Simulation summary

1. Fe₃ZnSb₈ [#10], (110) face: DFT-r2SCAN E_surf 0.59 J/m^2